Crystal & Case & Functional & Remark & Result \\
\hline
CdSe:In (wurtzite, P6₃mc) with In replacing 1.39% of the Cd atoms (2.4×10²⁰ cm⁻³) & neutral dopant repeated periodically, cell clamped at the dopant-free r2SCAN+rVV10 lattice, SO coupling ignored & r2SCAN & not checked against measurements & doped-to-undoped band velocity ratio at the Fermi surface, corrected for supercell band folding 0.96; spectral weight of the unfolded band at the Fermi surface 91 %; site-projected band weight on In (Fermi surface) 6.2 %; percentage contribution of the replaced atom to the undoped band at the Fermi level 0.7 % \\
P-4m2 Si$_{3}$Ge with 1.04% of the Si atoms replaced by P (3.8×10²⁰ cm⁻³) & ordered alloy, neutral dopant array, 4 Si nearest neighbours, unrelaxed cell (undoped r2SCAN lattice), site symmetry -42m, SOC off & LAK on r²SCAN geometries & not checked against measurements; another form is close in energy, and other methods may prefer it & doped-to-undoped band velocity ratio at the Fermi surface, corrected for supercell band folding 1.01; spectral weight of the unfolded band at the Fermi surface 98 %; site-projected band weight on P (Fermi surface) 1.1 %; percentage contribution of the replaced atom to the undoped band at the Fermi level 0.4 % \\
MgZnO2 (Pmc21) with In on 6.25% of the Mg sites (1.3×10²¹ cm⁻³) & ordered alloy, periodic array of neutral dopants, at the undoped r2SCAN lattice, no spin-orbit coupling & HSE06 on r²SCAN geometries & not checked against measurements & doped-to-undoped band velocity ratio at the Fermi surface, corrected for supercell band folding 0.96; spectral weight of the unfolded band at the Fermi surface 73 %; site-projected band weight on In (Fermi surface) 19 %; percentage contribution of the replaced atom to the undoped band at the Fermi level 0.6 % \\